Computed values

compound; system; functional; shortest Ru–As bond length, q = +2 [Å]; shortest Ru–As bond length, q = 0 [Å]
monoclinic diarsenic tritelluride; Ru_i; r²SCAN+rVV10; 2.37; 2.42